formula  symmetry  method  remark  result  experiment
antiperovskite Mg3SbN  -  r²SCAN+rVV10  -  lattice thermal conductivity along a at 300 K by the Boltzmann equation in r2SCAN 9.13 W/(m K); lattice thermal conductivity along b at 300 K by the Boltzmann equation in r2SCAN 9.13 W/(m K); lattice thermal conductivity along c at 300 K by the Boltzmann equation in r2SCAN 9.13 W/(m K); free path beyond which half of the heat is carried at 300 K by the Boltzmann equation in r2SCAN 21.7 nm; mean lattice thermal conductivity with one isotope of each element at 300 K by the Boltzmann equation in r2SCAN 9.39 W/(m K); share of the heat-carrying phonons' scattering that is by four-phonon collisions at 300 K by the Boltzmann equation in r2SCAN 9.2 %  -
LaI2Br  No. 63  r²SCAN+rVV10  -  lattice thermal conductivity along a at 300 K by the Boltzmann equation in r2SCAN 2.48 W/(m K); lattice thermal conductivity along b at 300 K by the Boltzmann equation in r2SCAN 0.62 W/(m K); lattice thermal conductivity along c at 300 K by the Boltzmann equation in r2SCAN 2.33 W/(m K); free path beyond which half of the heat is carried at 300 K by the Boltzmann equation in r2SCAN 15.6 nm; mean lattice thermal conductivity with one isotope of each element at 300 K by the Boltzmann equation in r2SCAN 1.81 W/(m K); share of the heat-carrying phonons' scattering that is by four-phonon collisions at 300 K by the Boltzmann equation in r2SCAN 8.3 %  -
AgAlTe2  I-42d  r²SCAN  -  lattice thermal conductivity along a at 300 K by the Boltzmann equation in r2SCAN 1.64 W/(m K); lattice thermal conductivity along b at 300 K by the Boltzmann equation in r2SCAN 1.64 W/(m K); lattice thermal conductivity along c at 300 K by the Boltzmann equation in r2SCAN 1.56 W/(m K); free path beyond which half of the heat is carried at 300 K by the Boltzmann equation in r2SCAN 67.9 nm; mean lattice thermal conductivity with one isotope of each element at 300 K by the Boltzmann equation in r2SCAN 1.62 W/(m K); share of the heat-carrying phonons' scattering that is by four-phonon collisions at 300 K by the Boltzmann equation in r2SCAN 24.9 %  -
La3CuSnSe7  No. 173  r²SCAN+rVV10  -  lattice thermal conductivity along a at 300 K by the Boltzmann equation in r2SCAN 1.18 W/(m K); lattice thermal conductivity along b at 300 K by the Boltzmann equation in r2SCAN 1.18 W/(m K); lattice thermal conductivity along c at 300 K by the Boltzmann equation in r2SCAN 1.34 W/(m K); free path beyond which half of the heat is carried at 300 K by the Boltzmann equation in r2SCAN 43.2 nm; mean lattice thermal conductivity with one isotope of each element at 300 K by the Boltzmann equation in r2SCAN 1.25 W/(m K); share of the heat-carrying phonons' scattering that is by four-phonon collisions at 300 K by the Boltzmann equation in r2SCAN 5.5 %  -
ternary skutterudite Rh2Ge3Se3  No. 148  r²SCAN  -  lattice thermal conductivity along a at 300 K by the Boltzmann equation in r2SCAN 9.51 W/(m K); lattice thermal conductivity along b at 300 K by the Boltzmann equation in r2SCAN 9.51 W/(m K); lattice thermal conductivity along c at 300 K by the Boltzmann equation in r2SCAN 9.62 W/(m K); free path beyond which half of the heat is carried at 300 K by the Boltzmann equation in r2SCAN 105.2 nm; mean lattice thermal conductivity with one isotope of each element at 300 K by the Boltzmann equation in r2SCAN 9.97 W/(m K); share of the heat-carrying phonons' scattering that is by four-phonon collisions at 300 K by the Boltzmann equation in r2SCAN 3.0 %  -
Y3BiS6  No. 11  r²SCAN+rVV10  -  lattice thermal conductivity along a at 300 K by the Boltzmann equation in r2SCAN 0.68 W/(m K); lattice thermal conductivity along b at 300 K by the Boltzmann equation in r2SCAN 1.90 W/(m K); lattice thermal conductivity along c at 300 K by the Boltzmann equation in r2SCAN 0.97 W/(m K); free path beyond which half of the heat is carried at 300 K by the Boltzmann equation in r2SCAN 4.5 nm; mean lattice thermal conductivity with one isotope of each element at 300 K by the Boltzmann equation in r2SCAN 1.19 W/(m K); share of the heat-carrying phonons' scattering that is by four-phonon collisions at 300 K by the Boltzmann equation in r2SCAN 11.9 %  -
HgZn3Te4  No. 31  r²SCAN  -  lattice thermal conductivity along a at 300 K by the Boltzmann equation in r2SCAN 2.54 W/(m K); lattice thermal conductivity along b at 300 K by the Boltzmann equation in r2SCAN 2.13 W/(m K); lattice thermal conductivity along c at 300 K by the Boltzmann equation in r2SCAN 2.95 W/(m K); free path beyond which half of the heat is carried at 300 K by the Boltzmann equation in r2SCAN 103.8 nm; mean lattice thermal conductivity with one isotope of each element at 300 K by the Boltzmann equation in r2SCAN 2.57 W/(m K); share of the heat-carrying phonons' scattering that is by four-phonon collisions at 300 K by the Boltzmann equation in r2SCAN 20.1 %  -
SrSi6N8  No. 44  r²SCAN  -  lattice thermal conductivity along a at 300 K by the Boltzmann equation in r2SCAN 13.37 W/(m K); lattice thermal conductivity along b at 300 K by the Boltzmann equation in r2SCAN 11.54 W/(m K); lattice thermal conductivity along c at 300 K by the Boltzmann equation in r2SCAN 17.22 W/(m K); free path beyond which half of the heat is carried at 300 K by the Boltzmann equation in r2SCAN 21.7 nm; mean lattice thermal conductivity with one isotope of each element at 300 K by the Boltzmann equation in r2SCAN 14.31 W/(m K); share of the heat-carrying phonons' scattering that is by four-phonon collisions at 300 K by the Boltzmann equation in r2SCAN 11.3 %  -
TiSn7O16  No. 71  r²SCAN  -  lattice thermal conductivity along a at 300 K by the Boltzmann equation in r2SCAN 23.98 W/(m K); lattice thermal conductivity along b at 300 K by the Boltzmann equation in r2SCAN 21.74 W/(m K); lattice thermal conductivity along c at 300 K by the Boltzmann equation in r2SCAN 24.69 W/(m K); free path beyond which half of the heat is carried at 300 K by the Boltzmann equation in r2SCAN 75.0 nm; mean lattice thermal conductivity with one isotope of each element at 300 K by the Boltzmann equation in r2SCAN 24.18 W/(m K); share of the heat-carrying phonons' scattering that is by four-phonon collisions at 300 K by the Boltzmann equation in r2SCAN 3.9 %  -
Ca2GeO4  No. 74  r²SCAN  -  lattice thermal conductivity along a at 300 K by the Boltzmann equation in r2SCAN 9.11 W/(m K); lattice thermal conductivity along b at 300 K by the Boltzmann equation in r2SCAN 6.70 W/(m K); lattice thermal conductivity along c at 300 K by the Boltzmann equation in r2SCAN 6.79 W/(m K); free path beyond which half of the heat is carried at 300 K by the Boltzmann equation in r2SCAN 50.7 nm; mean lattice thermal conductivity with one isotope of each element at 300 K by the Boltzmann equation in r2SCAN 7.60 W/(m K); share of the heat-carrying phonons' scattering that is by four-phonon collisions at 300 K by the Boltzmann equation in r2SCAN 3.3 %  Ca2GeO4 (cunyite, Pnma): thermal conductivity = 0.03 W/(cm K), or 3 W/(m K) (298 K, Cr4+-doped laser crystal)
MgHfN2  No. 141  r²SCAN  -  lattice thermal conductivity along a at 300 K by the Boltzmann equation in r2SCAN 15.97 W/(m K); lattice thermal conductivity along b at 300 K by the Boltzmann equation in r2SCAN 15.97 W/(m K); lattice thermal conductivity along c at 300 K by the Boltzmann equation in r2SCAN 13.86 W/(m K); free path beyond which half of the heat is carried at 300 K by the Boltzmann equation in r2SCAN 241.2 nm; share of the heat-carrying phonons' scattering that is by four-phonon collisions at 300 K by the Boltzmann equation in r2SCAN 11.5 %; lattice thermal conductivity in its best direction at 300 K by the Boltzmann equation in r2SCAN 15.97 W/(m K)  -
B3 BeTe  -  r²SCAN  -  lattice thermal conductivity along a at 300 K by the Boltzmann equation in r2SCAN 77.25 W/(m K); lattice thermal conductivity along b at 300 K by the Boltzmann equation in r2SCAN 77.25 W/(m K); lattice thermal conductivity along c at 300 K by the Boltzmann equation in r2SCAN 77.25 W/(m K); free path beyond which half of the heat is carried at 300 K by the Boltzmann equation in r2SCAN 161.9 nm; mean lattice thermal conductivity with one isotope of each element at 300 K by the Boltzmann equation in r2SCAN 152.78 W/(m K); share of the heat-carrying phonons' scattering that is by four-phonon collisions at 300 K by the Boltzmann equation in r2SCAN 10.0 %  -
Ag2CdGeTe4  No. 82  r²SCAN  -  lattice thermal conductivity along a at 300 K by the Boltzmann equation in r2SCAN 1.08 W/(m K); lattice thermal conductivity along b at 300 K by the Boltzmann equation in r2SCAN 1.08 W/(m K); lattice thermal conductivity along c at 300 K by the Boltzmann equation in r2SCAN 1.11 W/(m K); free path beyond which half of the heat is carried at 300 K by the Boltzmann equation in r2SCAN 61.5 nm; mean lattice thermal conductivity with one isotope of each element at 300 K by the Boltzmann equation in r2SCAN 1.10 W/(m K); share of the heat-carrying phonons' scattering that is by four-phonon collisions at 300 K by the Boltzmann equation in r2SCAN 27.0 %  -
Cu2CdIn2Se5  No. 8  r²SCAN  without scattering by electrons  lattice thermal conductivity along a at 300 K by the Boltzmann equation in r2SCAN 4.77 W/(m K); lattice thermal conductivity along b at 300 K by the Boltzmann equation in r2SCAN 5.15 W/(m K); lattice thermal conductivity along c at 300 K by the Boltzmann equation in r2SCAN 4.61 W/(m K); mean lattice thermal conductivity with one isotope of each element at 300 K by the Boltzmann equation in r2SCAN 4.87 W/(m K); lattice thermal conductivity in its best direction at 300 K by the Boltzmann equation in r2SCAN 5.15 W/(m K)  -
Sc2GeP  Cmcm  r²SCAN  without scattering by electrons; metallic, and in good metals electrons carry most of the heat; the lattice part leaves out scattering by electrons, so may be too high  lattice thermal conductivity along a at 300 K by the Boltzmann equation in r2SCAN 18.10 W/(m K); lattice thermal conductivity along b at 300 K by the Boltzmann equation in r2SCAN 6.04 W/(m K); lattice thermal conductivity along c at 300 K by the Boltzmann equation in r2SCAN 18.28 W/(m K); mean lattice thermal conductivity with one isotope of each element at 300 K by the Boltzmann equation in r2SCAN 14.74 W/(m K); lattice thermal conductivity in its best direction at 300 K by the Boltzmann equation in r2SCAN 18.28 W/(m K)  -
InSnS3  No. 162  r²SCAN+rVV10  -  lattice thermal conductivity along a at 300 K by the Boltzmann equation in r2SCAN 5.68 W/(m K); lattice thermal conductivity along b at 300 K by the Boltzmann equation in r2SCAN 5.68 W/(m K); lattice thermal conductivity along c at 300 K by the Boltzmann equation in r2SCAN 1.17 W/(m K); free path beyond which half of the heat is carried at 300 K by the Boltzmann equation in r2SCAN 61.1 nm; mean lattice thermal conductivity with one isotope of each element at 300 K by the Boltzmann equation in r2SCAN 4.21 W/(m K); share of the heat-carrying phonons' scattering that is by four-phonon collisions at 300 K by the Boltzmann equation in r2SCAN 7.9 %  -
Ga2GeTe  No. 122  r²SCAN+rVV10  -  lattice thermal conductivity along a at 300 K by the Boltzmann equation in r2SCAN 11.05 W/(m K); lattice thermal conductivity along b at 300 K by the Boltzmann equation in r2SCAN 11.05 W/(m K); lattice thermal conductivity along c at 300 K by the Boltzmann equation in r2SCAN 9.56 W/(m K); free path beyond which half of the heat is carried at 300 K by the Boltzmann equation in r2SCAN 90.9 nm; mean lattice thermal conductivity with one isotope of each element at 300 K by the Boltzmann equation in r2SCAN 10.88 W/(m K); share of the heat-carrying phonons' scattering that is by four-phonon collisions at 300 K by the Boltzmann equation in r2SCAN 10.9 %  -
Cu2CdSiTe2S2  No. 5  r²SCAN  -  lattice thermal conductivity along a at 300 K by the Boltzmann equation in r2SCAN 3.58 W/(m K); lattice thermal conductivity along b at 300 K by the Boltzmann equation in r2SCAN 3.89 W/(m K); lattice thermal conductivity along c at 300 K by the Boltzmann equation in r2SCAN 3.85 W/(m K); free path beyond which half of the heat is carried at 300 K by the Boltzmann equation in r2SCAN 133.7 nm; mean lattice thermal conductivity with one isotope of each element at 300 K by the Boltzmann equation in r2SCAN 3.78 W/(m K); share of the heat-carrying phonons' scattering that is by four-phonon collisions at 300 K by the Boltzmann equation in r2SCAN 13.8 %  -
Sr2PBr  No. 166  r²SCAN+rVV10  -  lattice thermal conductivity along a at 300 K by the Boltzmann equation in r2SCAN 2.88 W/(m K); lattice thermal conductivity along b at 300 K by the Boltzmann equation in r2SCAN 2.88 W/(m K); lattice thermal conductivity along c at 300 K by the Boltzmann equation in r2SCAN 1.77 W/(m K); free path beyond which half of the heat is carried at 300 K by the Boltzmann equation in r2SCAN 13.1 nm; mean lattice thermal conductivity with one isotope of each element at 300 K by the Boltzmann equation in r2SCAN 2.53 W/(m K); share of the heat-carrying phonons' scattering that is by four-phonon collisions at 300 K by the Boltzmann equation in r2SCAN 22.3 %  -
Ba3W2O9  No. 167  r²SCAN  -  lattice thermal conductivity along a at 300 K by the Boltzmann equation in r2SCAN 1.32 W/(m K); lattice thermal conductivity along b at 300 K by the Boltzmann equation in r2SCAN 1.32 W/(m K); lattice thermal conductivity along c at 300 K by the Boltzmann equation in r2SCAN 1.67 W/(m K); free path beyond which half of the heat is carried at 300 K by the Boltzmann equation in r2SCAN 7.1 nm; mean lattice thermal conductivity with one isotope of each element at 300 K by the Boltzmann equation in r2SCAN 1.44 W/(m K); share of the heat-carrying phonons' scattering that is by four-phonon collisions at 300 K by the Boltzmann equation in r2SCAN 12.5 %  -
IrTaO4  I41md  r²SCAN  -  lattice thermal conductivity along a at 300 K by the Boltzmann equation in r2SCAN 14.42 W/(m K); lattice thermal conductivity along b at 300 K by the Boltzmann equation in r2SCAN 14.42 W/(m K); lattice thermal conductivity along c at 300 K by the Boltzmann equation in r2SCAN 12.73 W/(m K); free path beyond which half of the heat is carried at 300 K by the Boltzmann equation in r2SCAN 85.5 nm; mean lattice thermal conductivity with one isotope of each element at 300 K by the Boltzmann equation in r2SCAN 13.88 W/(m K); share of the heat-carrying phonons' scattering that is by four-phonon collisions at 300 K by the Boltzmann equation in r2SCAN 4.6 %  -
CuCd2GaSe2S2  No. 8  r²SCAN+rVV10  without scattering by electrons  lattice thermal conductivity along a at 300 K by the Boltzmann equation in r2SCAN 1.25 W/(m K); lattice thermal conductivity along b at 300 K by the Boltzmann equation in r2SCAN 1.64 W/(m K); lattice thermal conductivity along c at 300 K by the Boltzmann equation in r2SCAN 1.08 W/(m K); mean lattice thermal conductivity with one isotope of each element at 300 K by the Boltzmann equation in r2SCAN 1.35 W/(m K); lattice thermal conductivity in its best direction at 300 K by the Boltzmann equation in r2SCAN 1.64 W/(m K)  -
Mg3ZnS4  P-43m  r²SCAN  -  lattice thermal conductivity along a at 300 K by the Boltzmann equation in r2SCAN 17.73 W/(m K); lattice thermal conductivity along b at 300 K by the Boltzmann equation in r2SCAN 17.73 W/(m K); lattice thermal conductivity along c at 300 K by the Boltzmann equation in r2SCAN 17.73 W/(m K); free path beyond which half of the heat is carried at 300 K by the Boltzmann equation in r2SCAN 70.3 nm; mean lattice thermal conductivity with one isotope of each element at 300 K by the Boltzmann equation in r2SCAN 18.67 W/(m K); share of the heat-carrying phonons' scattering that is by four-phonon collisions at 300 K by the Boltzmann equation in r2SCAN 8.9 %  -
Ag2ZnSiS4  No. 121  r²SCAN  -  lattice thermal conductivity along a at 300 K by the Boltzmann equation in r2SCAN 1.09 W/(m K); lattice thermal conductivity along b at 300 K by the Boltzmann equation in r2SCAN 1.09 W/(m K); lattice thermal conductivity along c at 300 K by the Boltzmann equation in r2SCAN 0.73 W/(m K); free path beyond which half of the heat is carried at 300 K by the Boltzmann equation in r2SCAN 5.3 nm; mean lattice thermal conductivity with one isotope of each element at 300 K by the Boltzmann equation in r2SCAN 0.98 W/(m K); share of the heat-carrying phonons' scattering that is by four-phonon collisions at 300 K by the Boltzmann equation in r2SCAN 26.1 %  -